Computed values

Crystal & Symmetry & System & Functional & Result \\
\hline
Al₂SeO₆(101) surface & Pnnm, #58 & O termination above AlO, from the bulk band edges & HSE06 & IP 8.85 eV \\
Sr₅Si₃(112) surface & I4/mcm, #140 & 2 Sr termination above Sr and, on the other side, Sr termination above 2 Sr & r²SCAN & mean surface energy γ 0.67 J m⁻²; mean direction-averaged surface stress (tensile positive) 0.9 N/m \\